Calculated properties

LaAuSb2 (space group P4/nmm) was studied in r2SCAN+rVV10, where its calculated density equals 9.21 g cm⁻³, its E_coh equals 4.25 eV per atom and its N(E_F) equals 0.25 per eV per atom.
Sc3AuN (space group Imma) was studied in DFT-r2SCAN, where its calculated density equals 6.82 g cm⁻³, its energy above the convex hull of competing phases equals -30 meV per atom, its E_coh equals 5.38 eV per atom and its N(E_F) equals 0.73 per eV per atom.
SrLaIr (space group Pnma) was studied in DFT-r2SCAN, where its calculated density equals 8.03 g cm⁻³, its energy above the convex hull of competing phases equals 37 meV per atom, its E_coh equals 4.78 eV per atom and its N(E_F) equals 0.39 per eV per atom.
Within r2SCAN+rVV10, Er3ScS6 (space group P21/m) is found to have a calculated density of 5.75 g cm⁻³ and an energy above the convex hull of competing phases of 0 meV per atom.